{"formula": "InSe", "case": "two-dimensional (2D) nanosheet", "xc": "r²SCAN+D4", "average in-plane Young's modulus of the sheet [N/m]": 53.70}
{"formula": "L10 NiCu", "sg": "P4/mmm", "case": "(110) surface, 8.7 Å film", "xc": "DFT (PBEsol)", "work function Φ [eV]": 5.0}
{"formula": "ScInN2", "sg": "R-3m", "xc": "PW91", "calculated band gap Eg [eV]": 1.9}
{"formula": "rhombohedral ordered Sn0.5Si0.5C", "sg": "R3m, No. 160", "case": "Pb_Si center, site fraction 1/7", "xc": "PET-MAD-S 1.6 (machine-learned potential)", "substitutional energy [eV]": 2.9}
{"formula": "orthorhombic ordered W0.75Mo0.25", "sg": "Cmmm, No. 65", "case": "(010) surface plane, film thickness 8.9 Å", "xc": "DFT (PBEsol)", "surface energy γ [J m⁻²]": 3.4}
{"formula": "GaAl5P6", "sg": "Cm", "xc": "revPBE", "calculated widest band gap in the vicinity of the Fermi level [eV]": 1.953, "calculated energy of the lowest unoccupied state relative to the highest occupied state [eV]": 1.953}
{"formula": "γ′-AlCu3", "case": "(100) surface plane, film thickness 8.5 Å", "xc": "DFT (PBE)", "mean density of states in a window of roughly ±0.2 eV centred on EF [states/eV per atom]": 0.401}
{"formula": "rhombohedral Al4AuPd", "sg": "R-3m, No. 166", "case": "(11-20) surface plane, film thickness 8.5 Å", "xc": "PW91", "calculated band gap Eg [eV]": 0.0}